First-principles data

compound, case, method, remark, result
GaAs (F-43m) with O on 3.7% of the As sites (8.1×10²⁰ cm⁻³), "periodic array of neutral dopants, at the undoped r2SCAN lattice, no spin-orbit coupling", TASK on r²SCAN geometries, not checked against measurements, "calculated in-gap impurity band centroid above the valence band edge 1.12 eV; calculated bottom of the impurity band in the band gap, measured from the valence band maximum 0.10 eV; calculated in-gap impurity band top (VBM = 0) 1.60 eV; electron occupancy of the impurity band in the bandgap 50 %; O character of the in-gap impurity band 9 %; combined contribution of the sites adjacent to the O dopant to the in-gap defect band 38 %"
"S-doped SnO2 (P42/mnm, 3.12% of O sites substituted, 1.7×10²¹ cm⁻³)", "periodic array of neutral dopants, at the undoped r2SCAN lattice, site symmetry m, no spin-orbit coupling", r²SCAN, "not checked against measurements; another form is close in energy, and other methods may prefer it; the valence band edge is ill-defined", "calculated in-gap impurity band centroid above the valence band edge 0.34 eV; calculated bottom of the impurity band in the band gap, measured from the valence band maximum 0.31 eV; calculated in-gap impurity band top (VBM = 0) 0.39 eV; electron occupancy of the impurity band in the bandgap 100 %; S character of the in-gap impurity band 46 %; combined contribution of the sites adjacent to the S dopant to the in-gap defect band 3 %"
ZnO (P63mc) with Sb on 1.39% of the Zn sites (5.9×10²⁰ cm⁻³), "periodic array of neutral dopants, at the undoped r2SCAN lattice, site symmetry 3m, no spin-orbit coupling", r²SCAN, "not checked against measurements; another form is close in energy, and other methods may prefer it", "calculated in-gap impurity band centroid above the valence band edge 0.57 eV; calculated bottom of the impurity band in the band gap, measured from the valence band maximum 0.38 eV; calculated in-gap impurity band top (VBM = 0) 0.60 eV; electron occupancy of the impurity band in the bandgap 100 %; Sb character of the in-gap impurity band 24 %; combined contribution of the sites adjacent to the Sb dopant to the in-gap defect band 51 %"
"In2O3 (cubic, Ia-3) with 6.25% Si occupancy of the In sublattice (1.9×10²¹ cm⁻³)", "neutral impurity under periodic boundary conditions, site surrounded by 6 O, site-symmetry group -3, cell held at the undoped r2SCAN lattice, without spin-orbit coupling", TASK on r²SCAN geometries, "not checked against measurements; another form is close in energy, and other methods may prefer it", "calculated in-gap impurity band centroid above the valence band edge 0.08 eV; calculated bottom of the impurity band in the band gap, measured from the valence band maximum 0.00 eV; calculated in-gap impurity band top (VBM = 0) 0.14 eV; electron occupancy of the impurity band in the bandgap 100 %; Si character of the in-gap impurity band 0.0 %; combined contribution of the sites adjacent to the Si dopant to the in-gap defect band 59 %"